Simulation summary

revPBE predicts that a (001)-oriented surface of GeSiTi (C2/c, monoclinic) (4.3 Å thick film) has an E_vac − E_F of 3.52 eV.
PBEsol gives a (0001) slab of aluminum(III) oxide (≈9 Å thick, Al → V substitution at the outermost Al sites) an average nearest-neighbour interatomic distance of 1.836 Å, a vertical distance between the top and bottom atoms of 7.601 Å and a distance from a substituted site to the nearest host atom in the film of 1.794 Å.
PBE+D3(BJ) predicts that a neutral Mo vacancy (next to 6 S) in Mo2S2SeTe (P3m1) (24-atom cell, from the pure elements) has an E_f of 6.57 eV.
EAM (force field) predicts that a (110)-oriented surface of B2 nickel monoaluminide (Pm-3m, cubic) (12.3 Å thick film) has a surface energy γ of 1.89 J/m².